DFT results

| formula | symmetry | theory | result |
|---|---|---|---|
| YMgGe | I4/mmm | r2SCAN | states at the Fermi level per eV per atom of its element (Y 4d) 0.62; states at the Fermi level per eV per atom of its element (Ge 4s) 0.011; states at the Fermi level per eV per atom of its element (Ge 4p) 0.23 |
| SnZnP4O12 | #15 | r2SCAN shifted to the HSE06 gap | refractive index at 589 nm (at 57° from a) 1.70; refractive index at 589 nm (along b) 1.70; refractive index at 589 nm (at 27° from c) 1.75 |
| Pd2Ge | I4/mmm | r2SCAN | plasma frequency 6.78 eV; rms Fermi velocity 10.1 ×10⁵ m/s; resistivity times mean free path 11.1 ×10⁻¹⁶ Ω m²; lowest plasma frequency 5.67 eV; highest plasma frequency 8.57 eV; resistivity times mean free path along best axis 6.94 ×10⁻¹⁶ Ω m² |
| Cu2GeS3 | Imm2 | r2SCAN | mean Bader basin volume (Cu) 13.5 Å³; mean Bader basin volume (Ge) 13.9 Å³; mean Bader basin volume (S) 23.0 Å³ |
| AuO | #14 | r2SCAN+rVV10 | electron effective mass 2.80 electron masses |
| TiHfSbP | #164 | r2SCAN | resistivity times mean free path along worst axis 51.2 ×10⁻¹⁶ Ω m² |
| PtScAs | #189 | r2SCAN | permittivity at 633 nm (ε1) 11; permittivity at 633 nm (ε2) 19 |
| Zr4FeIr | I422 | r2SCAN | largest spin moment within a sphere 1.68 μB |
| PdNiV | #59 | r2SCAN | states at the Fermi level per eV per atom of its element (V 3d) 1.07; states at the Fermi level per eV per atom of its element (Ni 3d) 0.44; states at the Fermi level per eV per atom of its element (Pd 4d) 0.25 |
| Ru4Zr3Sb | #166 | r2SCAN | net spin moment (with spin-orbit coupling) 0.82 μB per formula unit |
| HfTiO4 | P-1 | r2SCAN + spin-orbit coupling | valence spin splitting 0.00 meV; valence spin splitting coefficient α 0.00 eV Å; conduction spin splitting 0.00 meV; conduction spin splitting coefficient α 0.00 eV Å |
| stage-2 lithiated graphite (LiC12) | - | r2SCAN+rVV10 | permittivity at 633 nm (ε1) -0.48; permittivity at 633 nm (ε2) 2.1 |
| BiLa6O12 | #148 | r2SCAN | mean Bader charge (La) 2.15 e; mean Bader charge (Bi) 2.56 e; mean Bader charge (O) -1.29 e |
| InFeLiF6 | #102 | r2SCAN+U | field gradient Vzz (Li) -0.068 ×10²¹ V/m²; field gradient's asymmetry (Li) 0.14; quadrupole coupling size (Li) 0.066 MHz; highest NQR line (Li) 0.033 MHz; field gradient Vzz (Fe) 18.4 ×10²¹ V/m²; field gradient's asymmetry (Fe) 0.22 |
| AlGa2Ti | #119 | r2SCAN | reflectance (450 nm) 52 %; reflectance (550 nm) 53 %; reflectance (633 nm) 49 %; reflectance (650 nm) 49 % |
| VKP2O7 | #14 | HSE06 | calculated least direct gap 3.23 eV |